When a V_O–2F complex near the a-Al2O3/bixbyite In2O3(001) interface (2.4 Å past interface 1 into the bixbyite In2O3) is calculated with hybrid DFT (HSE06) (remark: one site in one model; shallow levels aren't counted), the stable charge across the gap of bixbyite In2O3 is 0.00 e.